First-principles data

Q: What does B3LYP-D4/C-PCM give for the second transition state in the aqueous cleavage of the Si-O bond of Si(OSiH3)(OH)2-OSiH3 (a cluster model of SiO2) by HF2⁻ (4 further explicit waters, etchant at 1 mol/L, associative path; at this point: H transfer)?
A: The Si-O distance (bond to the leaving group) is 1.885 Å and the magnitude of the imaginary frequency is 88 cm-1.

Q: What does HSE06 ΔSCF on r²SCAN+rVV10 geometries give for a surface O atom (bonded to 2 Al; 2.7 Å below the adsorbate-free surface's top heavy atom) beside reacted OH (turned into H2O (with H from the slab, on Al)) on amorphous Al2O3 with 7.2 OH per nm² (coverage 0.90 per nm²) (remark: its lab check passed, but had no case like this; one small patch, and a learned potential made the glass; the surface is metastable, as it has a lower form; other products may be lower; less sure, as electrons probably drifted into a level that the hole pulls down; about the mean of a spin-split line)?
A: The core-level O 1s binding energy (from the vacuum level of the adsorbate-free surface, calibrated to one measured line) is 535.83 eV and the core-level O 1s binding-energy shift (relative to the substrate's own line) is -0.16 eV.

Task: estimate the hybrid DFT (HSE06) result for oxygen vacancy with 2 incorporated hydrogen atoms near the interface of amorphous HfO2 on amorphous SiO2 (in the amorphous HfO2, 1.2 Å away from interface 1) (remark: one site in one model).
Answer: net spin moment (charge state +1) 1 μB and largest Hirshfeld spin of one atom, on Hf (charge state +1) 0.34 μB

Task: estimate the DFT (r2SCAN) result for Tc at a substitutional site in C (space group #227) (total magnetic moment 1 μB for q = 0 and 0 μB for q = -1) (remark: this method missed its lab check).
Answer: transition level above valence band (0/-1) 2.44 eV and transition level below conduction band (0/-1) 1.92 eV

Task: estimate the hybrid DFT (HSE06) result for Ga on the La site in hexagonal La2O3.
Answer: highest stable charge 3 e and lowest stable charge -2 e

Task: estimate the LAK on r²SCAN geometries result for a Ga atom (bonded to 5 O; 3.94 Å from the defect) at an O vacancy holding one H (charge +1; as H on metal; the missing O was bonded to 2 In and 1 Ga; nearest metals Ga at 1.7 Å, In at 2.4 Å, In at 2.6 Å, In at 3.3 Å and In at 3.6 Å) in a-InGaZnO (In:Ga:Zn = 4:1:1) (remark: such values missed their lab check; a learned potential made the glass).
Answer: quadrupole coupling C_Q of ⁷¹Ga -11.2 MHz

Q: What does RPBE//rev-vdW-DF2 give for the reaction H2* + I* → HI* + H* on Al/Sc-terminated Al3Sc(111) precovered with 6.0 I per nm² (1.16 nm² cell) (remark: the barrier may be too high, as the path starts above the reactants' lowest state; it binds differently on the clean surface)?
A: The energy of the transition state less that on the clean surface, both relative to the gas is 0.88 eV.

Task: estimate the r²SCAN on r²SCAN+rVV10 geometries result for the reaction Ga-O + NH3 → Ga-NH2 + H-O of one molecule with one Ga-O bond in non-crystalline Ga2O3 (one bond chosen as representative, 2.01 Å long, coordination 6 O at the attacked Ga and 3 Ga at the leaving O, angles to the bond at that O 112° and 136°) (remark: barely checked against measurements; a learned potential made the glass; other bonds change too; probably about 0.2 eV too low, to judge by coupled cluster on molecules; the search is unsure in glasses with a metal; a higher saddle may lie on the way).
Answer: activation barrier (from the molecule's lowest state beside the bond) 0.97 eV

Q: What does rev-vdW-DF2 give for the band of the bend of NH bonded to two Si (mixed with the antisymmetric Si-N stretch of NH bonded to two Si; the 2nd highest in wavenumber of 3 such; one mode per cell) at the reacting site after the step N-H* + HfI4 → N-HfI3* + HI on β-Si3N4(0001) surface terminated with 6.0 NH2 and 6.0 NH per nm² (in-plane cell area of 1.5 nm²) (remark: not checked against measurements; the product may have lower forms)?
A: The infrared intensity (per cell, field normal to the surface) is 19 km/mol.

Task: estimate the r²SCAN + Boltzmann transport with a constant relaxation time result for CaCu9Cd2 (space group #127) (DFT-r2SCAN optimised crystal structure) (remark: this method missed its lab check on Hall coefficients for a constant mean free path).
Answer: ordinary weak-field Hall coefficient at 295 K (negative if electron-like) (field along a) -1.11 ×10⁻¹⁰ m³/C, ordinary weak-field Hall coefficient at 295 K (negative if electron-like) (field along c) -1.89 ×10⁻¹⁰ m³/C and ordinary weak-field Hall coefficient at 295 K (negative if electron-like) (averaged over directions) -1.37 ×10⁻¹⁰ m³/C

Task: estimate the BEEF-vdW on rev-vdW-DF2 geometries result for an ordered monolayer of the carboxylic acid C13H23F3O2 (R-COOH → RCOO* + ½ H2, R = 12,12,12-trifluorododecyl) on bare Cu(100) substrate (grafting density 3.94 molecules/nm², 1 per simulation cell) (remark: this kind of calculation missed its lab check; such changes were mostly too negative).
Answer: change in work function on coating 0.55 eV

Q: What does PBEsol on r²SCAN+rVV10 geometries give for a shorted capacitor of polar (Pca21) Hf0.5Zr0.5O2 (111) between Pt(111) electrodes (6 cation planes thick, ordered alloy, fcc Pt strained to fit the film, abrupt single-domain model, polarization counted from cubic fluorite, with 1/2 O added for each outermost cation at its top interface, polarized away from the top interface) (remark: not checked against measurements; an electrode reconstructed)?
A: The out-of-plane electric field in the film (negative if it opposes the polarization) is -4.6 MV/cm.

Q: What does LDA on rescaled PBEsol geometries give for the ledge along [1-10] on the (110)-oriented surface of Ir (space group #225) (no reconstruction, monolayer-high) (remark: the same calculation in r2SCAN+rVV10 missed its lab check; not converged with the slab's thickness or the k-mesh; the unreconstructed terrace may be unstable against steps)?
A: The step formation energy per length (extrapolated to an isolated step from terraces 5.8 to 13.4 Å wide) is -45.3 meV/Å.

Task: estimate the HISS result for Ti on Hf's site next to interstitial N in monoclinic HfO2 (space group P21/c) (net spin 1 μB at charge +2 and 0 μB at charge +1) (remark: a lower electronic state was found; the host also self-traps holes; such barriers missed their lab check, and real ones can be far lower).
Answer: classical capture barrier from the configuration-coordinate curves (hole capture at charge +1) 0.07 eV and Marcus capture barrier (hole capture at charge +1) 0.01 eV

Q: What does hybrid DFT (HSE06) give for Ni on Ti's site in tetragonal SrTiO3 (space group I4/mcm) (charge -1, spin 1/2, about C1 symmetry, nucleus: O with 1 Ni at 1.91 Å, 1 Ti at 1.99 Å and 4 Sr at 2.62 to 2.80 Å, 1.91 Å from the atom with the most spin) (remark: some of the distortion may be the host's own)?
A: The isotropic ¹⁷O hyperfine coupling a is -10.9 MHz, the axial ¹⁷O hyperfine coupling b (A∥ = a + 2b) is 3.57 MHz, the quadrupole coupling eQVzz/h of ¹⁷O is -6.31 MHz, the field-gradient asymmetry η is 0.05, the net spin on the atom (in its Voronoi cell) is -0.031 electrons and the net s spin on the atom (in its PAW sphere) is 0.001 electrons.

Task: estimate the DFT (r2SCAN) result for a Ga self-interstitial in zinc-blende GaP (total magnetic moment 1 μB for q = 0 and 0 μB for q = -1) (remark: one charge is never the lowest (negative U); this method missed its lab check).
Answer: transition level above valence band (0/-1) 1.34 eV and transition level below conduction band (0/-1) 0.50 eV

Task: estimate the r²SCAN with semicore states result for an O atom (bonded to 3 In and 2 Zn at 2.09 to 2.32 Å) in amorphous In-Zn oxide (In:Zn = 1:1) (defect-free, quenched sample 6) (remark: such values missed their lab check; a learned potential made the glass).
Answer: quadrupole coupling C_Q of ¹⁷O 1.02 MHz

Task: estimate the rev-vdW-DF2//r²SCAN+rVV10 result for the reaction NH2* → NH* + H* (ligand's decomposition on a metal; following NH3 → NH2* + H) on bare W(110) (1.13 nm² cell) (remark: not checked against measurements).
Answer: activation barrier 0.59 eV and reverse barrier 1.50 eV

Task: estimate the r²SCAN+rVV10//rev-vdW-DF2 result for the reaction Ti(N(CH3)2)3(Cp)* → Ti(CH3NCH2)(N(CH3)2)2(Cp)* + H* on Si-terminated C54-TiSi2(111) precovered with 13.2 H per nm² (in-plane cell area 1.82 nm²) (remark: the same calculation in rev-vdW-DF2 missed its lab check on clean surfaces' barriers; the layer has a lower arrangement that the search missed; the surface itself rearranges; counts from the reactant's rearranged layer; the top may be too high, as its layer is in a higher form than the reactant's; the search may have missed a lower arrangement of the layer; may include a further rebuilding of the surface; no saddle, and the path may rise further).
Answer: energy of the proposed path's top relative to the gas-phase reactant 0.39 eV

Task: estimate the ωB97X-D3(BJ) result for the gas-phase abstraction Cu(P(CH3)3)(acac) + H → Cu(CH3C(O)CHC(CH2)O)(P(CH3)3) + H2 (acac: acetylacetonate).
Answer: C-H distance (reacting bond in the first reactant) 1.10 Å, C-H Mayer bond order (reacting bond in the first reactant) 0.96, Hirshfeld charge on the Cu in the first reactant 0.29 e and Hirshfeld charge on the C at the reaction site in the first reactant -0.12 e

Task: estimate the ωB97M-V/SMD//B3LYP-D4 result for the third transition state in the aqueous cleavage of the Si-Ge bond of Si(GeH3)(SiH3)(OH)-GeH3 (a cluster model of SiGe) by F⁻ (3 further explicit waters, etchant at 1 mol/L, associative path; at this point: H transfer).
Answer: intrinsic atomic orbital charge on the central Si 1.13 e and intrinsic atomic orbital charge on the leaving Ge -0.13 e

Task: estimate the rev-vdW-DF2//r²SCAN+rVV10 result for the reaction Cu* + 2 Cl* + H(Me2amd)(g) → Cu vacancy + CuCl(Me2amd)(g) + HCl(g) (Me2amd = N,N'-dimethylacetamidinate) at a top Cu atom (originally bonded to 4 Cl) on CuCl2 (001) surface (surface area of 1.67 nm² per cell) (remark: r2SCAN+rVV10 missed its lab check on which materials etch; a lower magnetic state may exist; its electronic state is in doubt).
Answer: overall reaction energy per atom removed 2.81 eV

Task: estimate the binary-encounter-Bethe (BEB) theory on G0W0 levels//ωB97X-D3(BJ) result for gaseous MoF5(OH) (name: pentafluoro(hydroxo)molybdenum) (remark: not checked against measurements).
Answer: peak total electron-impact ionization cross section 11.8 Å² and electron energy at the peak of the ionization cross section 114 eV

Task: estimate the DFT (r2SCAN) result for an added oxygen atom in amorphous Ru46W28N26 (mean over supercells, 50 % occupancy of the lowest-energy site vs. ideal triplet O2 gas) (remark: not checked against measurements; a site's energy may be too low, if the glass itself settled; a most stable site has a host atom moved to another place, and a lower one may have been missed; the glass itself settled at a site, which makes this unsure; a learned potential made the glass).
Answer: log10 of the gas pressure in bar (25 °C) -69.1, log10 of the gas pressure in bar (100 °C) -53.3 and log10 of the gas pressure in bar (400 °C) -25.3

Q: What does ωB97X-D3(BJ) give for the saddle point for gas-phase formation of MoO(SiClF2)Cl2 from MoOCl3 and SiF2 by insertion (multiplicity 2, step 2 of 2)?
A: The magnitude of the imaginary frequency is 103 cm-1, the total Hirshfeld charge on the first reactant's atoms is -0.06 e and the net spin population on the first reactant's atoms is 0.98.

Task: estimate the DFT (r2SCAN) result for Mn_i in amorphous HfO2 (q = +1, average of the lowest-energy sites of the cells) (remark: this method missed its lab check; a learned potential made the glass; an electronic state is unsure; charge or spin leaves the guest in some cells).
Answer: distance from Mn to its nearest atom 2.00 Å

Task: estimate the DD-PBE0 on HSE06 geometries result for Cd on Ge's site in rutile GeO2 (space group P42/mnm) (charge 0, spin 1, about D2h symmetry).
Answer: net spin on all the Cd atoms 0.32 electrons, net spin on all the Ge atoms -0.03 electrons and net spin on all the O atoms 1.70 electrons

Task: estimate the r²SCAN+rVV10 with PBEsol's Born charges and ε∞ result for a periodic (001) heterostructure of alternating SrTiO3 and SrHfO3 perovskite layers (3/1 layers, relaxed at zero stress, Pc, referred to pseudocubic axes, a ≤ b, uniform domain at 0 K, clamped) (remark: this method missed its lab check; functionals disagree on how polar it is; the cell is polar, so this may be a frozen ferroelectric's response; its symmetry isn't settled; omits the quantum motion that keeps real SrTiO3 non-polar).
Answer: permittivity between fields of ±1 MV/cm (normal to the layers) 75.8, polarization induced by 1 MV/cm (normal to the layers, in the stiffer sense) 6.58 μC/cm², energy density stored at 1 MV/cm (normal to the layers, in the stiffer sense) 3.27 J/cm³, polarization induced by 1 MV/cm (normal to the layers, in the softer sense) 6.65 μC/cm² and energy density stored at 1 MV/cm (normal to the layers, in the softer sense) 3.30 J/cm³

Q: What does HSE06 on r²SCAN+rVV10 geometries give for polar orthorhombic (Pca21) Hf0.5Zr0.5O2 with Be on 3.12% of the cation sites and compensating vacancies on 1.56% of the O sites ((001) film at -2% biaxial strain, one quasi-random Zr16Hf15BeO63 cell, lowest unconstrained path found for polarization reversal in 32 formula units) (remark: not checked against measurements)?
A: The switching barrier is 27.5 meV per formula unit.

Q: What does rev-vdW-DF2 give for the band of the antisymmetric C-H stretch of CH3 bonded to Al and Rh (2 modes per cell) at the reacting site before the step Cl* + AlMe2* → AlMe2Cl (earlier: AlMe2Cl monomer dissociates at its bond to Cl) on adsorbate-free Rh(111) (in-plane cell area of 1.0 nm²)?
A: The mean length of the stretching bonds is 1.106 Å.

Task: estimate the hybrid DFT (HSE06) result for Ru on the Mg site in MgZnO2 (space group #26) (chemically ordered alloy) (remark: a charge may not be stable).
Answer: highest stable charge 3 e

Q: What does harmonic transition-state theory on optB88-vdW//rev-vdW-DF2 give for the reaction Ru(cymene)(chd)* → Ru(cyclo[C(CH(CH2)(CH3))CHCHC(CH3)CHCH])(chd)* + H* on Ru(10-15) precovered with 5.9 CO per nm² (1.69 nm² cell, chd: 1,3-cyclohexadiene, cymene: p-cymene) (remark: the same calculation in rev-vdW-DF2 missed its lab check on clean surfaces' barriers; any barrier to entering the layer is left out; may be too fast, as any rise to the separated fragments isn't counted)?
A: The log10 of the reaction probability per collision from the gas (300 °C, if the layer doesn't block it) is 0.0.